Calculations on acetylacetone (enol) adsorbed on α-cristobalite SiO2(101) with 4.9 Si-H per nm² (coverage 0.61 per nm², intact) with HSE06-D3//r²SCAN+rVV10 (remark: not checked against measurements; at best metastable, as a reacted form is lower in r2SCAN+rVV10) yield an E_slab+ads − E_slab − E_ads,free of -0.46 eV. Calculations on an O vacancy near the interface of SiO2 on the polar faces of 4H-SiC (model 3) (0.6 Å into the amorphous SiO2 from interface 2, the C face, (000-1), of 4H-SiC against SiO2, total charge 0, reaction: Si-C + H2O → Si-OH + H-C) with HSE06 (remark: one path at one site in one model; the bonds that change differ from those named; may include a change elsewhere in the stack; not checked against measurements) yield an E_IS relative to neutral site + H2O(g) of -0.09 eV, a transition-state energy relative to the isolated neutral site and gas-phase H2O of 2.95 eV and an energy of the final state with respect to the neutral site plus free H2O of -0.17 eV. Calculations on the recoil ejection of SiCl from the surface of bare p(2×2) buckled-dimer (100) surface of silicon modified by adding 1.7 HCl per square nanometer (kick along the outward normal to the group SiCl as a whole, which has 3 Si-Si bonds to the surface and whose Si lies 1.94 Å below the highest atom, 1.18 nm² cell at 0 K, one trajectory after a recoil of 9.443 eV) with r²SCAN molecular dynamics yield a SiCl kinetic energy perpendicular to the surface at 124 fs of 0.57 eV and a SiCl kinetic energy perpendicular to the surface at 168 fs of 0.35 eV. Calculations on the reaction Ru(CH3)Cl(CO)3* → RuCl(CO)3* + CH3* on Al/Ru-terminated RuAl(110) with RPBE//rev-vdW-DF2 (remark: this method puts whole depositions too far uphill) yield a reaction energy E_rxn, non-interacting separate adsorbates of 0.04 eV. Calculations on the reaction Zr* + 4 F* + 2 HBr(g) → ZrF2Br2(g) + 2 HF(g) at the added Zr atom (originally bonded to 6 F) on β-ZrF4(100) with one added ZrF4 unit (1.54 nm² cell) with r²SCAN+rVV10 (remark: this method missed its lab check on which materials etch) yield an overall reaction energy per atom removed of 2.39 eV. With r2SCAN, we obtain for a Ni-on-Ga substitution in GaAl3P4 (space group P-43m, no. 215) (an ordered alloy) a distance between Ni and its nearest neighbor P in the 0 charge state of 2.28 Å, an off-center distance of the Ni dopant, charge state 0 of 0.01 Å, a distance between Ni and its nearest neighbor P in the -1 charge state of 2.27 Å, an off-center distance of the Ni dopant, charge state -1 of 0.13 Å, a distance between Ni and its nearest neighbor P in the -2 charge state of 2.26 Å and an off-center distance of the Ni dopant, charge state -2 of 0.02 Å. Calculations on the reaction O-H* + Ta(NMe2)5 → O-Ta(NMe2)4* + HNMe2 (first ligand exchange) on α-Al2O3(0001), chlorinated, 5.1 terminal Cl plus 5.1 bridging OH per nm² (1.37 nm² cell) with rev-vdW-DF2//r²SCAN+rVV10 (remark: r2SCAN+rVV10 missed its lab check on barriers; a higher saddle may lie on the way) yield an activation barrier from an intermediate of 4.09 eV, an apparent activation energy (TS relative to the separated reactants) of 1.63 eV and a ΔE‡_rev (referenced to an intermediate) of 3.16 eV. Calculations on N-doped tetragonal (P42/nmc) Hf0.5Zr0.5O2 with N on 3.12% of anion sites and charge-compensating O vacancies on 1.56% of O sites (clamped to the polar phase's (001) plane at -2% biaxial strain, in its own lowest orientation, one quasi-random Hf16Zr16O61N2 cell) with r2SCAN (remark: not checked against measurements; the tetragonal cell has distorted in this method) yield a smallest pseudocubic lattice constant of 4.952 Å, a median of the three pseudocubic lattice parameters of 5.152 Å and a longest pseudocubic lattice parameter of 5.157 Å. With HISS, we obtain for an O vacancy with added S near the interface of amorphous HfO2 on amorphous InGa3Zn2O8 (0.2 Å into the amorphous HfO2 from interface 1) (remark: one site in one model; one charge is only metastable; the glass itself may hold the carrier; the passivant doesn't stay bonded at the defect; includes a wider rearrangement of the stack; an unsure charge correction; the same calculation in HSE06 missed its lab check) a thermodynamic charge-state transition energy (+6/+5) measured from the valence band top of amorphous InGa3Zn2O8 of 4.02 eV. With r²SCAN with a full core hole, we obtain for an O atom (neighbours Ga at 1.86 Å (which has 4 O), In at 2.03 Å (4 O), Zn at 2.07 Å (4 O); 2.88 Å from the defect) at an O vacancy (charge +2; the missing O was bonded to 4 In; nearest metals In at 2.2 Å, In at 2.5 Å, In at 2.6 Å, In at 2.7 Å and In at 3.1 Å) in amorphous mixed oxide of indium, gallium and zinc in the atomic proportions 3:1:1 (1 eV broadening, energy scale calibrated to ZnO's measured peak) (remark: not checked against measurements; a learned potential made the glass) an O K-edge XAS peak cross-section (1st of 4 peaks) of 0.27 Mb, a σ_peak (O K-edge, 2nd of 4 peaks) of 1.07 Mb, a σ_peak (O K-edge XAS, peak 3 of 4) of 0.58 Mb and an O K-edge XAS peak cross-section (peak 4 of 4) of 0.51 Mb. With r²SCAN+rVV10, we obtain for the etch step (*NH)2(*O)SiF + HCl(g) → (*NH)(*O)SiClF + *NH2 (HCl breaking the Si-N back bond) on a-Si2N2O with coverages of 1.7 nm⁻² for NH2, 3.4 nm⁻² for OH and 3.4 nm⁻² for NH (at the Si that starts bonded to F at 1.59, O at 1.64, N at 1.69 and N at 1.71 Å, whose 1.71 Å bond breaks, 1.18 nm² cell) (remark: one patch of a glass that a learned potential made; one site of one small amorphous model; the saddle covers only a later part of the step; the surface is metastable, as it has a lower form) a zero-point correction to the barrier measured from the separated reactants of 0.17 eV. With HSE06-D3(BJ)//r²SCAN+rVV10 with a CCSD(T) cluster correction, we obtain for the reaction AlCH3(g) + H* → AlH(CH3)* (insertion in a surface bond) at a surface Si atom on 4H-SiC(11-20) with hydrogen surface termination (1.07 nm² cell) (remark: not checked against measurements) an activation energy from the adsorbed state of 1.25 eV, a ΔE‡ relative to separated reactants of 0.72 eV, a ΔE‡_rev of 1.90 eV and an overall activation energy (maximum energy increase from any state to any later state) of 1.25 eV.